compound  symmetry  case  theory  result
IrIn6Se2S  P1  substitutional Te on the Se site (Te_Se) (5-fold site), 1 in 6  HSE  density of states within about 0.4 eV of the Fermi level 0.142 states/eV per atom
ZnBi2F8(0 1 0) surface  C2/m  7.3 Å film  GGA-PBEsol  theoretical smallest direct gap 4.337 eV
SrGe2As2  R-3m  sheet, 2 layers  r2SCAN+rVV10  mean distance to the nearest neighbour 2.703 Å; height between the outermost atoms 15.29 Å; mean spacing of the layers 8.611 Å
Cs3K2AuAs2  -  slab cut parallel to the (11-20) plane, about 9 Å thick (on the ordered crystal's own axes)  GGA-PBEsol  lattice constant a 9.774 Å; lattice constant b 10.31 Å; mean distance to the nearest neighbour 3.025 Å; height between the outermost atoms 6.591 Å